First-principles data

r2SCAN+U predicts that CoMn2F6 (cobalt manganese fluoride) (space group C2/c, #15) has a largest atom-resolved magnetic moment of 4.23 μB, a magnetic polarization J of 0.00 T and an energy gain of the FM state over the most stable alternative spin configuration of -14 meV per magnetic atom.
r2SCAN gives Mn3O2(SO4)2 (space group P21/c, #14) a largest atom-resolved magnetic moment of 3.98 μB, a magnetic polarization J of 0.00 T and an energy gain of the FM state over the most stable alternative spin configuration of -3 meV per magnetic atom.